Task: estimate the r²SCAN result for C₃Ta₂Ti₂W₂ (space group C2/m).
Answer: calculated band gap 0.00 eV

Task: estimate the r²SCAN+rVV10 result for Hf4InBi (space group Cmmm) (remark: doubtful: it includes the strain energy of another functional's geometry).
Answer: formation energy -0.19 eV/atom

Task: estimate the GGA-PBEsol result for AsTe2 (space group C2/m).
Answer: formation energy 0.03 eV/atom

Q: What does WC give for Al₃GeIrSnY₃ (space group P-6)?
A: The calculated band gap is 0.00 eV.

Task: estimate the GGA-PBEsol result for GeSe₂ (space group I-42d) (biaxial ε∥ = -1.5%, (110) plane).
Answer: energy relative to the unstrained cell 1.357 meV/atom and mean in-plane stress, positive in tension -0.541 GPa

Q: What does GGA-PBEsol give for CsCl-type PuSe (remark: without LO-TO splitting)?
A: The highest zone-center phonon is 125 cm-1.

Task: estimate the MACE-MPA-0 (machine-learned potential) result for CCdNi₂Ru (space group P4/mmm).
Answer: shear modulus (Hill average) 60.10 GPa, Young's modulus (Hill average) 160.0 GPa, elastic constant C11 236.4 GPa, elastic constant C12 117.1 GPa, elastic constant C13 104.4 GPa and elastic constant C33 302.6 GPa

Task: estimate the r²SCAN result for AlB₄NP₄ (space group R3m) (P = 5 GPa) (remark: doubtful: the k-mesh, or the interpolation on it, may be too coarse).
Answer: lattice constant a 3.152 Å and lattice constant c 40.40 Å

Task: estimate the HSE result for LaLu2NbO7 (space group Cmcm).
Answer: calculated smallest direct gap 4.511 eV

Task: estimate the r²SCAN result for Ni₂O₆Y (space group P-31m).
Answer: magnetic moment 0.11 μB/atom

Q: What does r²SCAN+rVV10 give for CaCrF₆ (space group R-3)?
A: The formation energy is -3.35 eV/atom.

Task: estimate the AM05 result for AgAuCoIn (space group I-4m2).
Answer: magnetic moment 0.00 μB/atom

Task: estimate the HSE result for Co₂MnTi₈W (space group C2/m).
Answer: density of states within about 0.4 eV of the Fermi level 0.814 states/eV per atom

Q: What does GGA-PBEsol give for AuSnZn₂ (space group P4/mmm)?
A: The density is 10.16 g/cm³, the mean distance to the nearest neighbour is 2.797 Å, the lattice constant a is 3.168 Å, the lattice constant c is 7.268 Å and the mean distance from the Sn site to its 8 nearest neighbours is 3.089 Å.

Task: estimate the r²SCAN result for Br₅Na₃Rb₂ (space group C2/m) (uniaxial strain ε = +1% along [001]) (remark: doubtful: differences from other cells or methods may come from unequal k-meshes, smearings or other settings).
Answer: volume 32.6 Å³/atom

Q: What does HSE give for MgZnS2 (space group Pmc21) (-3.6% uniaxial strain along [010])?
A: The lattice constant a is 3.983 Å, the lattice constant b is 6.564 Å, the lattice constant c is 6.429 Å, the density is 3.039 g/cm³, the mean distance to the nearest neighbour is 2.363 Å and the shortest distance from S to its first shell of neighbours is 2.333 Å.